compound, symmetry, case, method, remark, result, measured
rhombohedral ZnSe, "R3m, #160", "(11-20) facet, film thickness 9.9 Å", mBEEF, -, ionization energy 6.22 eV, ZnSe (F-43m): ionisation energy 6.82 eV (vacuum-cleaved surface)
CdI2-type SiS2, "P-3m1, #164", "free-standing 2D crystal, 3-layer slab", PBEsol, -, hole mass (harmonic mean over directions) 0.329 m_e, -
B2 IrAl, -, "W replacing Ir (WIr), substitution level 1/16", optB88-vdW, "doubtful: a missing or small moment may come from starting with too little spin, or none", density of states within about 0.4 eV of the Fermi level 0.266 states/eV per atom, -
rhombohedral Ba2PdSe, "R-3m, #166", -, HSE06, -, volume 35.9 Å³ per atom, -
NbFeP, Pnma, -, MACE-MPA-0 (machine-learned potential), -, bulk modulus 274 GPa, -
tetragonal La4SbTe7, "P-4m2, #115", "neutral Te vacancy (VTe) (site 3 of 5), 24-atom supercell, elemental reference states", WC, doubtful: it includes the strain energy of another functional's geometry, formation energy 0.69 eV, -
orthorhombic VPtGa, "Cmcm, #63", "neutral Pt-on-Ga antisite defect (Pt_Ga), 24-atom supercell, elemental reference states", PBEsol, doubtful, formation energy -0.39 eV, -
monoclinic Ni4ZnAl, "C2/m, #12", "(100) facet, film thickness 15.3 Å", HISS, doubtful: it includes the strain energy of another functional's geometry, surface energy 2.03 J/m², -
YAlO3, -, "thin film exposing the (010) face, thickness: approx. 11 Å, indexing: ordered cell", HSE06, -, computed smallest direct gap 5.274 eV, -
orthorhombic MnFe3Co, "Cmmm, #65", -, MEAM (force field), -, shear modulus (Hill average) 76.86 GPa; Young's modulus (Hill average) 202.1 GPa; Poisson's ratio (Hill average) 0.315; longitudinal speed of sound in a polycrystal 5.987 km/s; transverse speed of sound in a polycrystal 3.112 km/s; elastic Debye temperature 455.8 K, -
triclinic Mg4CdHgSe6, "P1, #1", -, HSE06, -, electron effective mass 0.19 electron masses, -
monoclinic Au4In3Sb, "Cm, #8", -, PBEsol, -, mean distance from Sb to its 6 nearest neighbours 2.869 Å; mean distance from In to its 6 nearest neighbours 2.858 Å, -
monoclinic LiUBO5, "P2_1/c, #14", "neutral O vacancy (VO) (site 2 of 5), calculated in a cell of 32 atoms", PBEsol, -, net spin moment of the cell 2 μB, -
MgLa3Zn4, R-3m, -, HSE06, -, density of states within about 0.2 eV of the Fermi level 0.649 states/eV per atom, -
hexagonal Hf3Ta2Ga3, "P6_3/mcm, #193", "Ge replacing Ga (GeGa), substitution level 1/12", PBEsol, -, substitution energy -0.79 eV, -
B2 ScZn, Pm-3m, "(110) surface, 7.0 Å film", PBEsol, -, work function 4.00 eV, -